[LAK ΔSCF on r²SCAN geometries] low-density a-InGaZnO₄ (ρ = 5.53 g/cm³), Ga atom (neighbours O at 1.84, 1.84 and 1.86 Å; H at 1.63 Å; nearest metal In at 3.04 Å; 1.63 Å from the defect) at an O vacancy holding two H (charge 0; as two H on metals; the missing O was bonded to 2 In, 1 Ga and 1 Zn; nearest metals Ga at 1.7 Å, Zn at 2.1 Å, In at 2.5 Å, In at 2.8 Å and Ga at 2.9 Å) (remark: not checked against measurements; a learned potential made the glass): Ga 2p BE shift vs. mean Ga BE of the defect-free film = 0.45 eV